tetragonal Hf₃Al₇Si₂ (hafnium aluminum silicide) in I-4m2 (spin-orbit: if heavy) was studied in the Boltzmann equation for a metal (r2SCAN, scaled by Ziman's formula, with PBEsol's spin-orbit correction), where its electrical resistivity due to phonon scattering at 77 K in the Ziman approximation, using r2SCAN with any correction for spin-orbit interaction equals 1.71 μΩ-cm. monoclinic NaSrCaGeN₃ in C2/m was studied in r2SCAN meta-GGA, where its compression modulus equals 86 GPa. Within r2SCAN+rVV10, Zn4Se3S in P-43m is found to have a shear modulus of elasticity of 31 GPa and a Young modulus of 81 GPa. Within r2SCAN+U, monoclinic V₂W₂O₁₁ (vanadium tungsten oxide) in P2₁/c is found to have a calculated minimum direct band gap of 2.01 eV. Within r2SCAN+rVV10, a (210) slab of cubic ScIr₃B (scandium iridium boride) in Pm-3m is found to have a work function Φ of 4.55 eV. Within DFT-LDA, cubic PtSbSe in P2₁3 is found to have a cell volume per atom of 20.7 Å^3/atom. Within Boltzmann equation in r2SCAN+rVV10, Ag2CoSnS4 in I-4 (temperature: 300) is found to have a mean phonon Γ/ω (r2SCAN+vdW, 300 K) of 3.2 % and a ratio of coherence conductivity κc to total lattice thermal conductivity κL at 300 K (BTE with the r2SCAN functional) of 11.24 %. LiMgPdSn-type TiFeCoAl (temperature: 300, bands: hse06, carriers: electrons, doping: 19) was studied in phonons at Γ and the response to a field (r2SCAN), where its zero-frequency dielectric constant ε(0) given to AMSET equals 53.0 and its ħω_po equals 45 meV.